Calculated properties

With PET-OMAD-S (machine-learned potential), we obtain for a neutral Ge vacancy (site 2 of 2) in Si<sub>2</sub>CGe (Pm) (32-atom simulation cell, with respect to the elemental phases) a formation energy E<sub>f</sub> of 2.96 eV. With DFT (PBEsol), we obtain for a neutral Ti vacancy in Hf<sub>2</sub>ZrTiN<sub>4</sub> (hafnium zirconium titanium nitride) (P2/m) (32-atom simulation cell, with respect to the elemental phases) a formation energy E<sub>f</sub> of 2.66 eV. With DFT (PBE), we obtain for a neutral Pb vacancy in PbSnSSe (Pmm2) (32-atom cell, from the pure elements) (remark: doubtful) a formation energy E<sub>f</sub> of 1.80 eV. With WC, we obtain for a neutral Al vacancy (site 3 of 4) in InAl<sub>2</sub>N<sub>3</sub> (indium aluminum nitride) (P3m1) (48-atom simulation cell, with respect to the elemental phases) (remark: doubtful: it includes the strain energy of another functional's geometry) a formation energy E<sub>f</sub> of 9.11 eV. With DFT (LDA), we obtain for a neutral Si vacancy (site 2 of 2) in ordered Ge<sub>0.25</sub>Si<sub>0.75</sub>O<sub>2</sub> (Cmmm) (24-atom simulation cell, with respect to the elemental phases) (remark: doubtful: it includes the strain energy of another functional's geometry) a formation energy E<sub>f</sub> of 14.87 eV. Calculations on a neutral O vacancy (next to 1 Nb and 1 Ta) in K<sub>2</sub>TaNbO<sub>6</sub> (potassium tantalum niobium oxide) (P4/mmm) (30-atom simulation cell, with respect to the elemental phases) with MACE-MPA-0+D3(BJ) (machine-learned potential) (remark: doubtful: the cell, or its vacuum, may be too small for this result) yield a formation energy E<sub>f</sub> of 5.15 eV. Calculations on a neutral Ti vacancy (site 1 of 2) in HfZr<sub>2</sub>Ti<sub>2</sub>N<sub>5</sub> (hafnium zirconium titanium nitride) (Cm) (30-atom simulation cell, with respect to the elemental phases) with DFT (r2SCAN) yield a formation energy E<sub>f</sub> of 2.22 eV. Calculations on a neutral In interstitial in In2Al3Sb5 (Cm) (30-atom cell, from the pure elements) with r2SCAN+D4 (remark: doubtful: it includes the strain energy of another functional's geometry) yield a formation energy E<sub>f</sub> of 2.18 eV. Calculations on a neutral Ge vacancy in SnSi3Ge4 (P-43m) (32-atom cell, from the pure elements) with DFT (LDA) yield a formation energy E<sub>f</sub> of 2.08 eV. With MACE-MPA-0+D3(BJ) (machine-learned potential), we obtain for a neutral Sn vacancy in normal spinel Zn<sub>2</sub>SnO<sub>4</sub> (28-atom simulation cell, with respect to the elemental phases) a formation energy E<sub>f</sub> of 8.89 eV. Calculations on a neutral native Cd interstitial in rhombohedral Cd4SSeTe2 (#160) (32-atom cell, from the pure elements) with DFT (PBE) (remark: doubtful: it includes the strain energy of another functional's geometry) yield a formation energy E<sub>f</sub> of 2.18 eV. With DFT (PBEsol), we obtain for a neutral C vacancy (site 1 of 3) in Ti<sub>5</sub>AlSiC<sub>3</sub> (R3m) (40-atom simulation cell, with respect to the elemental phases) a formation energy E<sub>f</sub> of 2.45 eV. With DFT (LDA), we obtain for a neutral native Si interstitial in ordered Ge<sub>0.1</sub>Si<sub>0.9</sub> (Cm) (30-atom host supercell, Si-rich regime) (remark: doubtful: it includes the strain energy of another functional's geometry) a formation energy E<sub>f</sub> of 3.31 eV. With DFT (PBE), we obtain for neutral H at an interstitial site in Bi<sub>3</sub>As<sub>5</sub> (bismuth arsenide) (R3m) (32-atom host supercell, Bi-rich regime) a formation energy E<sub>f</sub> of 0.91 eV. Calculations on a neutral vacant Mg site (Va_{Mg}) in rhombohedral MgGeTi2O6 (R3) (40-atom cell, from the pure elements) with DFT (r2SCAN) (remark: doubtful: it includes the strain energy of another functional's geometry) yield a formation energy E<sub>f</sub> of 3.08 eV. Calculations on a neutral Ti vacancy in Ni-Ti-Al compound Ni<sub>2</sub>TiAl (Fm-3m) (32-atom simulation cell, with respect to the elemental phases) with MACE-MPA-0 (machine-learned potential) yield a formation energy E<sub>f</sub> of 2.51 eV. Calculations on a neutral Nb vacancy in NbSiAs (P4/nmm) (24-atom cell, from the pure elements) with DFT (PBEsol) yield a formation energy E<sub>f</sub> of 3.89 eV. Calculations on a neutral W-on-Se antisite in ordered WS<sub>1.5</sub>Se<sub>0.5</sub> (P3m1) (24-atom simulation cell, with respect to the elemental phases) with rev-vdW-DF2 yield a formation energy E<sub>f</sub> of 5.69 eV. Calculations on a neutral La-on-Al antisite in Li2LaAl (Fm-3m) (32-atom cell, from the pure elements) with PET-OMAD-S (machine-learned potential) yield a formation energy E<sub>f</sub> of 1.13 eV. Calculations on a neutral native Mg interstitial in Mg<sub>2</sub>Zn<sub>4</sub>Se<sub>3</sub>Te<sub>3</sub> (P3m1) (36-atom simulation cell, with respect to the elemental phases) with DFT (PBEsol) yield a formation energy E<sub>f</sub> of 0.95 eV. With DFT (PBE), we obtain for a neutral Si-on-Ni antisite in CoNi2Si6 (P-3m1) (36-atom cell, from the pure elements) (remark: doubtful: it includes the strain energy of another functional's geometry) a formation energy E<sub>f</sub> of 3.37 eV. Calculations on a neutral Ni vacancy in ilmenite NiTiO<sub>3</sub> (R-3) (40-atom simulation cell, with respect to the elemental phases) with DFT (PBE) (remark: doubtful) yield a formation energy E<sub>f</sub> of 2.05 eV. With DFT (PBE), we obtain for a neutral Si vacancy (site 2 of 2) in Ge<sub>5</sub>Si (R3) (24-atom host supercell, Si-rich regime) (remark: doubtful) a formation energy E<sub>f</sub> of 2.04 eV. With PET-OMat-S (machine-learned potential), we obtain for a neutral Sn interstitial in Cs2SnBrI5 (I4mm) (36-atom cell, from the pure elements) a formation energy E<sub>f</sub> of -0.81 eV.